Relaxed structures from a DFT study of interstitial He at the I2 stacking fault on (0001) in CdSe (P63mc)

They can include metastable forms, forms that only their symmetry keeps from distorting, and reference structures, such as a clean host or a free molecule. Many lattices were held, and may come from another functional. Learned potentials proposed many of the starting structures, and made any amorphous part.

A periodic cell with the fault and a point defect at one site (96 Cd, 1 He and 96 Se atoms), relaxed in r2SCAN:
193
Lattice="13.0401 -7.5287 0 0 15.0574 0 -2.1733 -1.2548 28.355" pbc="T T T"
Cd 0 0.001 0
Cd 4.346 0.002 0
Cd 8.692 0.002 0
Cd 2.173 3.766 0.001
Cd 6.519 3.766 0
Cd 4.346 7.529 0
Se 6.522 -3.764 2.66
Se 10.869 -3.765 2.66
Se 0.003 -0.001 2.664
Se 4.348 0 2.664
Se 8.694 0 2.663
Se 2.175 3.762 2.664
Se 6.521 3.762 2.664
Se 10.868 3.764 2.659
Se 0.002 7.528 2.66
Se 4.349 7.526 2.663
Se 8.695 7.528 2.659
Se 2.175 11.293 2.66
Cd 10.868 -6.274 3.54
Cd 4.349 -2.51 3.541
Cd 8.696 -2.511 3.54
Cd 2.176 1.253 3.548
Cd 6.522 1.254 3.548
Cd 10.87 1.255 3.539
Cd 0.002 5.019 3.541
Cd 4.348 5.017 3.548
Cd 8.695 5.019 3.541
Cd 2.175 8.784 3.539
Cd 6.523 8.784 3.539
Cd 0.001 12.546 3.54
Se 10.866 -6.277 6.204
Se 4.349 -2.517 6.204
Se 8.696 -2.517 6.203
Se 2.177 1.25 6.212
Se 6.52 1.251 6.212
Se 10.872 1.251 6.203
Se 0 5.015 6.204
Se 4.348 5.012 6.212
Se 8.697 5.015 6.204
Se 2.173 8.78 6.203
Se 6.525 8.78 6.203
Se 0.002 12.54 6.204
Cd 6.522 -3.769 7.088
Cd 10.87 -3.769 7.088
Cd 0 -0.006 7.075
Cd 4.348 -0.011 7.096
Cd 8.698 -0.005 7.072
Cd 2.171 3.762 7.095
Cd 6.527 3.762 7.096
Cd 10.868 3.759 7.088
Cd 0.003 7.523 7.088
Cd 4.349 7.527 7.073
Cd 8.695 7.523 7.088
Cd 2.176 11.289 7.088
Se -0.031 -0.022 9.741
Se 8.729 -0.022 9.739
Se 4.35 7.564 9.739
Se 6.523 -3.761 9.752
Se 10.874 -3.77 9.752
Se 4.349 -0.001 9.755
Se 2.177 3.76 9.755
Se 6.52 3.76 9.755
Se 10.863 3.758 9.752
Se 0.008 7.523 9.752
Se 8.691 7.523 9.752
Se 2.175 11.296 9.752
Cd 10.854 -6.274 10.637
Cd 4.348 -2.505 10.632
Cd 8.701 -2.526 10.636
Cd 2.125 1.223 10.612
Cd 6.573 1.222 10.612
Cd 10.883 1.254 10.638
Cd 0.009 5.013 10.632
Cd 8.688 5.012 10.631
Cd 4.348 5.075 10.612
Cd 2.167 8.792 10.637
Cd 6.532 8.792 10.637
Cd -0.004 12.531 10.637
He 4.342 2.502 11.526
Se 10.866 -6.276 13.297
Se 4.347 -2.509 13.296
Se 8.694 -2.512 13.297
Se 2.176 1.254 13.296
Se 6.519 1.253 13.296
Se 10.867 1.252 13.297
Se 0.002 5.016 13.296
Se 4.347 5.015 13.295
Se 8.691 5.015 13.295
Se 2.173 8.782 13.297
Se 6.52 8.781 13.297
Se -0.001 12.545 13.297
Cd 8.694 -5.021 14.177
Cd 2.172 -1.251 14.174
Cd 6.522 -1.251 14.175
Cd 10.87 -1.259 14.174
Cd 0.005 2.504 14.174
Cd 4.348 2.508 14.243
Cd 8.689 2.503 14.175
Cd 2.179 6.27 14.175
Cd 6.514 6.27 14.174
Cd 10.862 6.269 14.174
Cd 0.001 10.037 14.178
Cd 4.347 10.04 14.174
Se 8.692 -5.017 16.839
Se 2.172 -1.256 16.838
Se 6.521 -1.255 16.839
Se 10.865 -1.252 16.838
Se -0.003 2.511 16.838
Se 8.695 2.512 16.839
Se 2.172 6.276 16.838
Se 6.521 6.276 16.838
Se 10.868 6.276 16.837
Se 0 10.04 16.84
Se 4.346 10.038 16.837
Se 4.347 2.51 16.884
Cd 6.519 -3.764 17.722
Cd 10.865 -3.761 17.722
Cd 0.001 0.002 17.723
Cd 4.346 -0.015 17.733
Cd 8.693 0.003 17.723
Cd 2.159 3.773 17.731
Cd 6.533 3.773 17.733
Cd 10.868 3.768 17.722
Cd -0.001 7.531 17.722
Cd 4.347 7.529 17.722
Cd 8.695 7.53 17.722
Cd 2.174 11.293 17.722
Se 6.513 -3.761 20.386
Se 10.86 -3.76 20.386
Se -0.006 0.004 20.387
Se 4.34 0 20.395
Se 8.687 0.004 20.387
Se 2.164 3.768 20.393
Se 6.516 3.769 20.394
Se 10.861 3.769 20.386
Se -0.006 7.532 20.386
Se 4.341 7.531 20.386
Se 8.688 7.532 20.386
Se 2.167 11.296 20.386
Cd 8.687 -5.016 21.266
Cd 2.164 -1.254 21.27
Cd 6.517 -1.253 21.269
Cd 10.861 -1.251 21.266
Cd -0.009 2.512 21.27
Cd 4.34 2.512 21.266
Cd 8.69 2.512 21.269
Cd 2.167 6.279 21.269
Cd 6.515 6.28 21.269
Cd 10.86 6.277 21.267
Cd -0.006 10.041 21.266
Cd 4.34 10.041 21.266
Se 8.691 -5.015 23.93
Se 2.17 -1.251 23.933
Se 6.519 -1.251 23.932
Se 10.865 -1.251 23.93
Se -0.003 2.513 23.932
Se 4.344 2.513 23.93
Se 8.692 2.513 23.932
Se 2.172 6.278 23.932
Se 6.518 6.278 23.932
Se 10.865 6.278 23.93
Se -0.002 10.042 23.93
Se 4.345 10.042 23.93
Cd 6.518 -3.761 24.81
Cd 10.864 -3.761 24.81
Cd -0.003 0.003 24.812
Cd 4.344 0.004 24.811
Cd 8.692 0.003 24.811
Cd 2.171 3.768 24.811
Cd 6.517 3.767 24.809
Cd 10.865 3.768 24.81
Cd -0.002 7.532 24.81
Cd 4.344 7.533 24.811
Cd 8.691 7.533 24.81
Cd 2.171 11.296 24.81
Se 6.519 -3.762 27.473
Se 10.867 -3.764 27.473
Se -0.001 0.002 27.476
Se 4.346 0.002 27.474
Se 8.692 0.001 27.474
Se 2.172 3.765 27.474
Se 6.518 3.765 27.472
Se 10.865 3.766 27.473
Se 0 7.53 27.473
Se 4.345 7.53 27.474
Se 8.693 7.53 27.473
Se 2.172 11.295 27.473
Cd 4.346 -5.017 28.352
Cd 8.693 -5.018 28.352
Cd 8.692 2.511 28.351
Cd -2.174 6.275 28.352
Cd 6.519 6.275 28.351
Cd -0.001 10.04 28.352

A periodic cell with the fault and a point defect at one site (96 Cd, 1 He and 96 Se atoms), relaxed in r2SCAN:
193
Lattice="13.0401 -7.5287 0 0 15.0574 0 -2.1733 -1.2548 28.355" pbc="T T T"
Cd 6.522 -3.766 0
Cd 10.868 -3.766 0.001
Cd 0.002 -0.002 0.001
Cd 4.349 -0.002 0.001
Cd 8.696 -0.002 0.001
Cd 2.175 3.763 0
Cd 6.522 3.763 0
Cd 10.869 3.763 0
Cd 0.001 7.527 0.001
Cd 4.348 7.526 0
Cd 8.696 7.527 0.002
Cd 2.175 11.292 0
Se 6.522 -3.771 2.663
Se 10.869 -3.772 2.664
Se 0.002 -0.007 2.664
Se 4.348 -0.006 2.664
Se 8.695 -0.007 2.664
Se 2.175 3.757 2.663
Se 6.521 3.757 2.664
Se 10.869 3.757 2.663
Se 0.002 7.521 2.664
Se 4.348 7.521 2.663
Se 8.695 7.522 2.665
Se 2.175 11.286 2.664
Cd 10.869 -6.281 3.546
Cd 4.349 -2.517 3.543
Cd 8.696 -2.518 3.543
Cd 2.175 1.248 3.545
Cd 6.523 1.247 3.545
Cd 10.869 1.248 3.544
Cd 0.002 5.011 3.545
Cd 4.348 5.011 3.545
Cd 8.695 5.011 3.543
Cd 2.176 8.776 3.545
Cd 6.521 8.776 3.543
Cd 0.002 12.541 3.543
Se 10.864 -6.285 6.21
Se 4.347 -2.519 6.207
Se 8.693 -2.521 6.207
Se 2.172 1.246 6.209
Se 6.52 1.244 6.209
Se 10.867 1.245 6.208
Se 0 5.008 6.209
Se 4.344 5.009 6.209
Se 8.692 5.008 6.207
Se 2.172 8.775 6.209
Se 6.517 8.774 6.207
Se -0.002 12.539 6.207
Cd 6.519 -3.775 7.089
Cd 10.866 -3.774 7.088
Cd -0.001 -0.009 7.088
Cd 4.345 -0.01 7.088
Cd 8.695 -0.012 7.086
Cd 2.172 3.754 7.095
Cd 6.518 3.755 7.088
Cd 10.866 3.754 7.09
Cd -0.001 7.518 7.088
Cd 4.345 7.518 7.088
Cd 8.689 7.517 7.087
Cd 2.172 11.286 7.087
Se 6.519 -3.767 9.753
Se 10.868 -3.768 9.752
Se 0.001 -0.002 9.752
Se 4.346 -0.001 9.751
Se 8.7 -0.006 9.75
Se 2.173 3.762 9.757
Se 6.518 3.762 9.752
Se 10.867 3.762 9.754
Se 0.001 7.526 9.752
Se 4.345 7.525 9.751
Se 8.686 7.523 9.75
Se 2.174 11.298 9.75
Cd 10.862 -6.28 10.615
Cd 4.348 -2.508 10.632
Cd 8.693 -2.515 10.631
Cd 6.525 1.249 10.615
Cd 2.173 1.252 10.638
Cd 10.87 1.253 10.631
Cd -0.002 5.018 10.638
Cd 4.346 5.017 10.639
Cd 8.691 5.013 10.631
Cd 2.174 8.787 10.616
Cd 6.515 8.781 10.631
Cd -0.002 12.548 10.632
Se 10.834 -6.29 13.281
Se 4.346 -2.501 13.294
Se 8.698 -2.51 13.293
Se 6.553 1.238 13.28
Se 2.173 1.259 13.295
Se 10.873 1.256 13.294
Se 0.001 5.022 13.295
Se 4.344 5.02 13.296
Se 8.688 5.018 13.293
Se 2.173 8.825 13.281
Se 6.514 8.783 13.294
Se -0.001 12.558 13.295
Cd 8.678 -5.015 14.179
Cd 6.525 -1.265 14.18
Cd 10.872 -1.254 14.175
Cd 2.173 -1.244 14.175
Cd -0.051 2.484 14.155
Cd 4.397 2.483 14.154
Cd 8.707 2.514 14.18
Cd 2.173 6.336 14.155
Cd 6.513 6.272 14.175
Cd 10.86 6.264 14.181
Cd -0.008 10.054 14.181
Cd 4.355 10.052 14.181
He 2.168 3.763 15.067
Se 8.691 -5.014 16.84
Se 10.87 -1.25 16.838
Se 2.172 -1.243 16.839
Se 6.521 -1.249 16.84
Se 0 2.516 16.838
Se 4.345 2.516 16.838
Se 8.694 2.516 16.84
Se 2.173 6.277 16.838
Se 6.515 6.278 16.839
Se 10.864 6.279 16.841
Se 0 10.046 16.841
Se 4.346 10.046 16.841
Cd 6.519 -3.757 17.725
Cd 10.869 -3.763 17.72
Cd -0.004 0.013 17.722
Cd 4.349 0.013 17.72
Cd 8.698 0.005 17.719
Cd 6.515 3.765 17.721
Cd 10.866 3.771 17.725
Cd 0.007 7.534 17.721
Cd 4.339 7.534 17.72
Cd 8.687 7.533 17.72
Cd 2.173 11.306 17.72
Cd 2.172 3.77 17.789
Se 6.516 -3.756 20.388
Se 10.861 -3.754 20.385
Se -0.004 0.006 20.387
Se 4.343 0.006 20.386
Se 8.689 0.009 20.385
Se 2.17 3.772 20.43
Se 6.518 3.774 20.386
Se 10.863 3.772 20.389
Se -0.005 7.538 20.387
Se 4.344 7.538 20.386
Se 8.689 7.538 20.385
Se 2.17 11.302 20.385
Cd 8.689 -5.011 21.267
Cd 2.17 -1.247 21.268
Cd 6.518 -1.246 21.267
Cd 10.862 -1.245 21.268
Cd -0.017 2.511 21.276
Cd 4.357 2.51 21.276
Cd 8.69 2.517 21.268
Cd 2.169 6.297 21.277
Cd 6.517 6.283 21.268
Cd 10.861 6.282 21.267
Cd -0.003 10.048 21.267
Cd 4.342 10.047 21.267
Se 8.694 -5.015 23.93
Se 2.175 -1.251 23.932
Se 6.522 -1.251 23.931
Se 10.868 -1.25 23.931
Se -0.002 2.512 23.937
Se 4.35 2.512 23.938
Se 8.695 2.513 23.931
Se 2.174 6.28 23.939
Se 6.521 6.278 23.932
Se 10.867 6.278 23.931
Se 0.002 10.043 23.931
Se 4.348 10.042 23.931
Cd 6.521 -3.761 24.811
Cd 10.865 -3.759 24.814
Cd 0.001 0.001 24.814
Cd 4.349 0.001 24.814
Cd 8.694 0.004 24.812
Cd 2.174 3.767 24.811
Cd 6.524 3.769 24.815
Cd 10.868 3.768 24.812
Cd -0.001 7.535 24.813
Cd 4.35 7.534 24.815
Cd 8.695 7.533 24.812
Cd 2.175 11.297 24.812
Se 6.522 -3.766 27.475
Se 10.868 -3.766 27.476
Se 0.002 -0.002 27.476
Se 4.349 -0.002 27.477
Se 8.695 -0.002 27.475
Se 2.175 3.762 27.475
Se 6.522 3.763 27.477
Se 10.869 3.763 27.475
Se 0.001 7.527 27.476
Se 4.349 7.527 27.477
Se 8.695 7.527 27.475
Se 2.175 11.291 27.475

A periodic cell with the fault and a point defect at one site (96 Cd, 1 He and 96 Se atoms), relaxed in r2SCAN:
193
Lattice="13.0401 -7.5287 0 0 15.0574 0 -2.1733 -1.2548 28.355" pbc="T T T"
Cd 6.521 -3.764 0.001
Cd 0.002 0 -0.001
Cd 4.349 -0.001 -0.002
Cd 8.695 0 0
Cd 6.521 3.764 0
Cd 0.002 7.528 0
Cd 4.348 7.529 0.001
Se 6.525 -3.764 2.664
Se 10.871 -3.76 2.659
Se 0.004 0 2.662
Se 4.354 -0.002 2.66
Se 8.698 0 2.664
Se 2.178 3.768 2.66
Se 6.524 3.764 2.663
Se 10.867 3.763 2.659
Se 0.005 7.529 2.664
Se 4.352 7.529 2.664
Se 8.694 7.527 2.659
Se 2.18 11.292 2.66
Cd 10.866 -6.27 3.53
Cd 4.352 -2.51 3.545
Cd 8.699 -2.508 3.545
Cd 2.181 1.257 3.533
Cd 6.526 1.255 3.545
Cd 10.872 1.255 3.544
Cd 0.005 5.019 3.544
Cd 4.352 5.02 3.544
Cd 8.698 5.019 3.545
Cd 2.179 8.784 3.545
Cd 6.525 8.784 3.545
Cd 0.004 12.543 3.533
Se 10.86 -6.272 6.193
Se 4.35 -2.516 6.209
Se 8.697 -2.515 6.209
Se 6.523 1.247 6.209
Se 2.184 1.254 6.195
Se 10.87 1.25 6.209
Se 0.004 5.013 6.208
Se 4.351 5.013 6.208
Se 8.697 5.013 6.209
Se 2.178 8.778 6.209
Se 6.525 8.777 6.209
Se 0.003 12.533 6.195
Cd 0 -0.004 7.033
Cd 6.524 -3.771 7.089
Cd 10.871 -3.769 7.092
Cd 4.348 -0.007 7.091
Cd 8.697 -0.005 7.089
Cd 2.177 3.759 7.09
Cd 6.523 3.757 7.089
Cd 10.871 3.76 7.092
Cd 0.004 7.523 7.088
Cd 4.351 7.523 7.089
Cd 8.699 7.522 7.091
Cd 2.176 11.288 7.092
Se 0.002 -0.003 9.688
Se 6.519 -3.77 9.753
Se 10.867 -3.77 9.756
Se 4.348 -0.006 9.755
Se 8.695 -0.005 9.753
Se 2.173 3.761 9.754
Se 6.521 3.759 9.753
Se 10.869 3.762 9.756
Se 0.001 7.524 9.752
Se 4.348 7.525 9.753
Se 8.698 7.525 9.755
Se 2.169 11.29 9.756
Cd 10.875 -6.282 10.639
Cd 4.344 -2.519 10.631
Cd 8.693 -2.516 10.631
Cd 2.173 1.249 10.631
Cd 6.522 1.25 10.632
Cd 10.868 1.251 10.63
Cd -0.001 5.016 10.632
Cd 4.348 5.014 10.631
Cd 8.693 5.014 10.631
Cd 2.173 8.779 10.631
Cd 6.522 8.777 10.629
Cd -0.002 12.553 10.642
He 0.001 -0.001 12.409
Se 10.815 -6.245 13.319
Se 4.342 -2.51 13.295
Se 8.681 -2.501 13.294
Se 10.863 1.238 13.294
Se 2.224 1.283 13.315
Se 6.534 1.259 13.294
Se 0 5.012 13.295
Se 4.359 5.028 13.294
Se 8.699 5.021 13.295
Se 2.176 8.767 13.294
Se 6.505 8.786 13.293
Se 0 12.487 13.321
Cd 8.649 -4.995 14.198
Cd 2.171 -1.251 14.177
Cd 10.864 -1.268 14.176
Cd 6.509 -1.247 14.177
Cd 0 2.501 14.175
Cd 4.387 2.532 14.194
Cd 8.705 2.513 14.177
Cd 2.176 6.26 14.176
Cd 6.53 6.281 14.178
Cd 10.873 6.277 14.176
Cd -0.001 9.987 14.198
Cd 4.335 10.039 14.179
Se 2.171 -1.251 16.841
Se 6.516 -1.251 16.839
Se 10.865 -1.256 16.838
Se -0.002 2.511 16.839
Se 8.695 2.513 16.839
Se 2.172 6.274 16.839
Se 6.521 6.278 16.84
Se 10.867 6.278 16.84
Se 4.341 10.04 16.841
Se 8.68 -5.012 16.856
Se 4.353 2.518 16.852
Se -0.003 10.03 16.855
Cd 6.507 -3.756 17.733
Cd 10.864 -3.764 17.723
Cd -0.001 0.004 17.727
Cd 4.344 0.005 17.722
Cd 8.692 0.002 17.72
Cd 2.172 3.767 17.723
Cd 6.528 3.771 17.731
Cd 10.866 3.769 17.724
Cd -0.002 7.52 17.732
Cd 4.346 7.53 17.722
Cd 8.694 7.531 17.724
Cd 2.169 11.296 17.724
Se 6.511 -3.759 20.395
Se 10.86 -3.762 20.387
Se -0.006 0.003 20.39
Se 4.34 0.003 20.387
Se 8.688 0.002 20.385
Se 2.167 3.767 20.387
Se 6.517 3.767 20.393
Se 10.862 3.768 20.388
Se -0.006 7.529 20.394
Se 4.341 7.531 20.386
Se 8.688 7.532 20.388
Se 2.167 11.297 20.388
Cd 8.686 -5.016 21.267
Cd 2.168 -1.251 21.268
Cd 10.859 -1.254 21.269
Cd 6.514 -1.248 21.27
Cd -0.007 2.513 21.269
Cd 4.34 2.512 21.266
Cd 8.691 2.51 21.268
Cd 2.17 6.275 21.269
Cd 6.515 6.278 21.269
Cd 10.86 6.278 21.269
Cd -0.006 10.041 21.267
Cd 4.338 10.039 21.27
Se 8.692 -5.017 23.931
Se 2.173 -1.252 23.932
Se 6.519 -1.251 23.933
Se 10.865 -1.252 23.932
Se -0.001 2.513 23.932
Se 4.345 2.512 23.93
Se 8.694 2.511 23.931
Se 2.174 6.277 23.932
Se 6.52 6.277 23.932
Se 10.867 6.277 23.932
Se -0.001 10.04 23.931
Se 4.345 10.04 23.932
Cd 6.518 -3.761 24.81
Cd 10.865 -3.762 24.81
Cd 0 0.004 24.812
Cd 4.345 0.004 24.812
Cd 8.692 0.003 24.813
Cd 2.172 3.768 24.811
Cd 6.519 3.766 24.807
Cd 10.866 3.768 24.811
Cd -0.001 7.531 24.809
Cd 4.347 7.531 24.813
Cd 8.693 7.532 24.812
Cd 2.172 11.295 24.81
Se 6.519 -3.763 27.473
Se 10.866 -3.764 27.473
Se 0.001 0 27.475
Se 4.348 0 27.475
Se 8.695 -0.001 27.475
Se 2.175 3.765 27.475
Se 6.52 3.763 27.471
Se 10.868 3.764 27.475
Se 0.001 7.527 27.473
Se 4.347 7.529 27.475
Se 8.694 7.528 27.475
Se 2.174 11.292 27.474
Cd 8.692 -5.018 28.351
Cd 0 2.511 28.352
Cd 8.693 2.509 28.351
Cd 6.52 6.272 28.351
Cd 0.001 10.036 28.352

A periodic cell with the fault and a point defect at one site (96 Cd, 1 He and 96 Se atoms), relaxed in r2SCAN:
193
Lattice="13.0401 -7.5287 0 0 15.0574 0 -2.1733 -1.2548 28.355" pbc="T T T"
Cd 6.525 -3.767 0.001
Cd 10.871 -3.765 0.002
Cd 0.005 -0.002 0
Cd 4.351 -0.002 0
Cd 8.698 -0.002 0.001
Cd 2.177 3.762 0
Cd 6.525 3.763 0.002
Cd 10.87 3.762 0.001
Cd 0.004 7.528 0.001
Cd 4.351 7.527 0
Cd 8.697 7.526 0.001
Cd 2.178 11.29 0.001
Se 6.53 -3.765 2.664
Se 10.877 -3.765 2.664
Se 0.009 -0.001 2.663
Se 4.355 -0.001 2.664
Se 8.703 -0.001 2.664
Se 2.181 3.764 2.663
Se 6.529 3.764 2.665
Se 10.875 3.764 2.664
Se 0.009 7.529 2.664
Se 4.356 7.528 2.663
Se 8.703 7.527 2.664
Se 2.183 11.293 2.664
Cd 10.877 -6.275 3.544
Cd 4.357 -2.51 3.545
Cd 8.704 -2.51 3.544
Cd 2.182 1.254 3.545
Cd 6.529 1.253 3.543
Cd 10.876 1.255 3.545
Cd 0.01 5.02 3.545
Cd 4.356 5.019 3.542
Cd 8.703 5.019 3.547
Cd 2.183 8.783 3.544
Cd 6.53 8.782 3.544
Cd 0.01 12.548 3.543
Se 10.873 -6.278 6.207
Se 4.352 -2.513 6.208
Se 8.699 -2.513 6.208
Se 2.176 1.252 6.208
Se 6.524 1.25 6.206
Se 10.869 1.252 6.208
Se 0.003 5.017 6.209
Se 4.349 5.017 6.206
Se 8.696 5.016 6.21
Se 2.179 8.78 6.208
Se 6.525 8.779 6.207
Se 0.004 12.545 6.207
Cd 6.526 -3.769 7.086
Cd 10.871 -3.769 7.088
Cd 0.005 -0.004 7.093
Cd 4.35 -0.002 7.087
Cd 8.697 -0.004 7.089
Cd 2.177 3.761 7.088
Cd 6.521 3.76 7.086
Cd 10.871 3.762 7.088
Cd 0.004 7.528 7.087
Cd 4.352 7.525 7.089
Cd 8.699 7.527 7.088
Cd 2.177 11.29 7.087
Se 6.526 -3.767 9.75
Se 6.512 3.762 9.749
Se 10.867 -3.764 9.752
Se -0.001 0.001 9.755
Se 4.345 0.001 9.751
Se 8.692 0.001 9.753
Se 2.171 3.765 9.751
Se 10.866 3.767 9.752
Se -0.001 7.538 9.751
Se 4.346 7.53 9.753
Se 8.695 7.53 9.752
Se 2.173 11.296 9.751
Cd 10.866 -6.272 10.638
Cd 4.351 -2.511 10.615
Cd 8.695 -2.508 10.631
Cd 2.173 1.256 10.635
Cd 6.518 1.254 10.631
Cd 10.863 1.259 10.631
Cd -0.001 5.026 10.616
Cd 4.342 5.021 10.631
Cd 8.687 5.018 10.615
Cd 2.175 8.787 10.631
Cd 6.521 8.781 10.631
Cd -0.001 12.548 10.637
Se 10.863 -6.274 13.296
Se 4.374 -2.528 13.28
Se 8.694 -2.51 13.294
Se 2.166 1.253 13.293
Se 6.509 1.253 13.294
Se 10.861 1.262 13.294
Se 4.335 5.017 13.294
Se 8.655 5.001 13.28
Se -0.006 5.057 13.281
Se 2.169 8.79 13.294
Se 6.521 8.78 13.294
Se -0.007 12.551 13.294
Cd 8.694 -5.02 14.175
Cd 2.217 -1.285 14.153
Cd 6.528 -1.251 14.18
Cd 10.853 -1.242 14.181
Cd 4.332 2.506 14.174
Cd 8.682 2.497 14.181
Cd -0.006 2.567 14.154
Cd 10.809 6.246 14.156
Cd 2.176 6.286 14.18
Cd 6.5 6.276 14.181
Cd -0.005 10.047 14.174
Cd 4.347 10.026 14.18
He -0.004 0.002 15.066
Se 8.692 -5.021 16.839
Se 2.166 -1.255 16.837
Se 6.515 -1.255 16.84
Se 10.86 -1.252 16.841
Se -0.006 2.509 16.838
Se 4.336 2.507 16.838
Se 8.686 2.511 16.841
Se 2.167 6.276 16.84
Se 6.512 6.274 16.841
Se 10.863 6.276 16.838
Se -0.006 10.042 16.838
Se 4.343 10.038 16.84
Cd 6.52 -3.766 17.719
Cd 10.868 -3.763 17.721
Cd 4.336 -0.006 17.72
Cd 8.686 0.003 17.725
Cd 2.16 3.764 17.72
Cd 6.508 3.762 17.72
Cd 10.859 3.772 17.721
Cd -0.006 7.535 17.721
Cd 4.34 7.53 17.725
Cd 8.691 7.524 17.721
Cd 2.17 11.298 17.721
Cd -0.004 0.001 17.787
Se 6.514 -3.765 20.385
Se 10.859 -3.764 20.386
Se -0.005 -0.001 20.429
Se 4.342 0.001 20.386
Se 8.688 0 20.388
Se 2.169 3.765 20.386
Se 6.514 3.763 20.385
Se 10.861 3.763 20.386
Se -0.006 7.528 20.386
Se 4.341 7.528 20.388
Se 8.686 7.529 20.387
Se 2.168 11.29 20.386
Cd 8.686 -5.019 21.268
Cd 2.181 -1.263 21.277
Cd 6.514 -1.256 21.267
Cd 10.861 -1.255 21.267
Cd -0.006 2.524 21.276
Cd 4.341 2.51 21.268
Cd 8.687 2.509 21.267
Cd 2.167 6.274 21.267
Cd 6.515 6.272 21.267
Cd 10.849 6.266 21.277
Cd -0.006 10.037 21.269
Cd 4.342 10.038 21.267
Se 8.693 -5.02 23.932
Se 2.176 -1.258 23.939
Se 6.52 -1.256 23.931
Se 10.866 -1.256 23.931
Se -0.001 2.511 23.938
Se 4.346 2.508 23.932
Se 8.693 2.509 23.931
Se 2.173 6.273 23.931
Se 6.52 6.272 23.931
Se 10.864 6.272 23.939
Se 0 10.037 23.932
Se 4.347 10.037 23.931
Cd 6.519 -3.766 24.812
Cd 10.864 -3.764 24.815
Cd 0 -0.001 24.81
Cd 4.349 -0.001 24.815
Cd 8.693 -0.001 24.811
Cd 2.175 3.764 24.814
Cd 6.519 3.763 24.811
Cd 10.866 3.76 24.815
Cd -0.001 7.527 24.811
Cd 4.346 7.527 24.811
Cd 8.69 7.529 24.815
Cd 2.174 11.289 24.815
Se 6.524 -3.766 27.475
Se 10.87 -3.765 27.477
Se 0.004 -0.002 27.475
Se 4.351 -0.001 27.478
Se 8.697 -0.002 27.475
Se 2.178 3.762 27.477
Se 6.524 3.762 27.475
Se 10.871 3.761 27.477
Se 0.004 7.526 27.475
Se 4.351 7.526 27.474
Se 8.697 7.528 27.478
Se 2.178 11.29 27.477
